Computed values

Calculations on a Si atom (in ClSi; bonded to Cl, and to 3 O of the surface) of the adsorbed product of the step O-H* + (O)2SiCl2* → (O)3SiCl* + HCl (earlier: SiCl4 binds at O-H and loses Cl as HCl, then the grafted group loses Cl as HCl to another O-H) on am-SiO2 with a surface OH concentration of 4.1 per nm² (coverage 0.69 per nm²) with r²SCAN ΔSCF on r²SCAN+rVV10 geometries (remark: not checked against measurements; one small patch, and a learned potential made the glass; the surface is metastable, as it has a lower form; the product may have lower forms) yield a Si 2p3/2 binding energy shift relative to Si bonded to 4 Cl in gas-phase SiCl4 of -1.01 eV, a Si 2p3/2 CLS in the initial-state approximation, relative to Si bonded to 4 Cl in an isolated SiCl4 molecule of -0.77 eV and a final-state term of ΔBE(Si 2p3/2) vs. gas-phase SiCl4 (reference Si bonded to 4 Cl) of -0.24 eV.